DFT results

We ran LAK on r²SCAN geometries on an O atom (of a hydroxyl; neighbours Ga at 1.96 Å (which has 4 O), Zn at 2.04 Å (5 O), In at 2.52 Å (6 O); H at 0.984 Å; 0.98 Å from the defect) at interstitial H (charge +1; as a hydroxyl; nearest metals Ga at 2.4 Å, Zn at 2.5 Å, In at 2.9 Å, Zn at 2.9 Å and Zn at 3.0 Å) in reduced-density amorphous InGaZnO4 (ρ = 5.24 g cm⁻³) (remark: such values missed their lab check; a learned potential made the glass; includes a lasting rearrangement of the glass) and found that its ¹⁷O quadrupole coupling C_Q (eQV_zz/h) is -5.43 MHz and its quadrupolar asymmetry parameter η_Q is 0.62.

When an O atom (bonded to 1 In and 3 Zn at 1.93 to 2.14 Å) in non-crystalline In-Zn oxide of metal composition In:Zn = 1:2 (defect-free, melt-quenched sample 2) is calculated with DFT (r2SCAN) (remark: such values missed their lab check; a learned potential made the glass), the ¹⁷O quadrupole coupling C_Q (eQV_zz/h) is 3.03 MHz and the quadrupolar asymmetry parameter η_Q is 0.36.